Computed values

compound, space group, case, method, remark, heat of solution of bulk zinc at the Ti-rich limit [eV], heat of solution of bulk zinc at the C-rich limit [eV]
TiC (titanium monocarbide), Fm-3m, "zinc-for-titanium substitution, rich limits from the elemental reference phases or the onset of spontaneous vacancy formation, neglecting secondary compound phases", RPBE on r2SCAN geometries, not checked against measurements, 4.86, 4.36